PBEsol gives an atomically thin sheet of MnI2 (remark: doubtful) a CBM effective mass of 0.93 m0.
PBE+D3(BJ) predicts that CrVS4 (space group P-6m2) has an average volume per atom of 15.9 Å³/atom.
LDA (VWN) predicts that a sheet of NaGaI4 has a calculated energy band gap of 0.93 eV.
PBEsol gives Co3Fe (space group C2/m) a density ρ of 9.118 g/cc, a mean nearest-neighbour distance of 2.440 angstrom, a cell length a of 8.173 angstrom, a b lattice parameter of 2.472 angstrom, a c-axis length of 4.260 angstrom and a β (conventional cell) of 100.1 deg.
PBEsol predicts that HfVTi2O8 (space group Cmmm) (-0.8% uniaxial strain along [100]) has a calculated energy band gap of 0.00 eV.
rev-vdW-DF2 gives PbSiP2 (space group R3m) (at 3 GPa) a ΔV/V0 of -8.595 %.
PET-OMat-S (machine-learned potential) gives Sr2Zr2P3Cl3 (space group Amm2) a formation enthalpy of -1.42 eV per atom.
LDA predicts that an atomically thin sheet of BN (-0.75% biaxial strain in its plane) has an EA of 1.62 eV.
PBE+D3(BJ) gives 3R-WS2 (space group R3m) (-2% biaxial strain in the (10-10) plane) an elastic strain energy of 7.504 meV atom⁻¹ and an average in-plane normal stress (+ tensile, − compressive) of -3.640 GPa.
HSE06@PBE predicts that ordered AlP0.5As0.5 (space group R3m) (+4.5% biaxial strain in the (0001) plane) has a calculated direct band gap of 2.050 eV.
LAK gives ordered Ta0.5Nb0.5WSi4 (space group Cmmm) (Cmmm order with 50% unlike pairs) (remark: doubtful: it includes the strain energy of another functional's geometry) a formation enthalpy of -0.25 eV per atom.
LDA gives V2TaNbSe8 (space group C2/m) an average volume per atom of 19.3 Å³/atom.
MACE-MPA-0 (machine-learned potential) predicts that Fe2PtNi2 (space group Cm) (remark: without LO-TO splitting) has a highest optical phonon frequency at Γ of 231 cm⁻¹.
PET-OMat-S+D3(BJ) (machine-learned potential) gives ordered AlTe0.5Se0.375S0.125 (space group P3m1) an average volume per atom of 27.0 Å³/atom.
PBE+D3(BJ) predicts that Ga4TeSe3 (space group P3m1) (+0.8% biaxial strain in the (0001) plane) has a cell length a of 3.888 angstrom, a c-axis length of 15.90 angstrom, a density ρ of 5.132 g/cc, a mean nearest-neighbour distance of 2.491 angstrom, a minimum first-shell coordination distance d_min of Ga of 2.438 angstrom and a largest Ga–ligand distance in the first coordination shell of 2.626 angstrom.
LAK predicts that Ti3Hf2C2N3 (space group I4/mmm) (+1.6% biaxial strain in the (001) plane) has a calculated energy band gap of 0.00 eV.
PBEsol predicts that AlBNP (space group Pmm2) has a cell length a of 2.748 angstrom, a b lattice parameter of 3.388 angstrom, a c-axis length of 4.771 angstrom, a density ρ of 3.094 g/cc and a mean nearest-neighbour distance of 1.787 angstrom.
AM05 gives Mg3Cd3S4Se2 (space group Cm) (+2.25% shear strain between [010] and [001]) a directionally averaged hole effective mass (harmonic mean) of 0.498 m0.
r2SCAN gives In2GaSe3 (space group Immm) an average volume per atom of 24.0 Å³/atom.
PBE+D3(BJ) gives ordered ZnS0.5Se0.5 (space group R3m) a stiffness matrix element C33 of 126.0 GPa and a stiffness matrix element C44 of 25.72 GPa.
SCAN predicts that PtNi3Si4 (space group Pm) (+0.5% biaxial strain in the (001) plane) has a DOS near EF (about ±0.2 eV) of 0.265 states/eV per atom.
r2SCAN gives ordered WS0.5Se1.5 (space group P3m1) (-3.6% biaxial strain in the (0001) plane) a calculated direct band gap of 1.749 eV.
PBEsol gives an atomically thin sheet of SnSTe a work function Φ of 5.10 eV.
r2SCAN gives ScNbH2 (space group Pmmm) (+2.4% uniaxial strain along [100]) a DOS near EF (about ±0.2 eV) of 0.400 states/eV per atom, an average vF of 3.377 10⁵ m/s, an elastic strain energy of 4.375 meV atom⁻¹ and a uniaxial stress σ (positive in tension) of 4.976 GPa.
PBEsol gives ZrTaCN (space group P4/mmm) (+0.8% uniaxial strain along [001]) an average volume per atom of 11.5 Å³/atom.
PBEsol gives Cd2AsCl (space group P3m1) a bulk modulus B of 33 GPa.
MACE-MPA-0 (machine-learned potential) gives InGa3AlNAs4 (space group Cm) a bulk modulus B of 69 GPa.
PBEsol predicts that KH2PO3S (space group Cm) has a total (electronic + ionic) dielectric constant of 6.9.
vdW-DF predicts that YInGa2N4 (space group Pmmm) (at 15 GPa) (remark: doubtful) has a DOS near EF (about ±0.2 eV) of 0.123 states/eV per atom.
Stillinger-Weber (force field) gives ordered Hg0.5Zn0.5S0.5Se0.5 (space group R3m) (remark: without LO-TO splitting) a highest optical phonon frequency at Γ of 408 cm⁻¹.
GW (G₀W₀@PBE) gives HfPtS4 (space group P2/m) (-0.75% biaxial strain in the (100) plane) a calculated direct band gap of 1.479 eV.
PBEsol gives a sheet of WMo3Se12 a mean nearest-neighbour distance of 2.378 angstrom, an out-of-plane distance between the outermost atoms of 7.755 angstrom, a cell length a of 4.774 angstrom, a b lattice parameter of 9.729 angstrom and an average first-shell bond length around the Se site of 2.464 angstrom.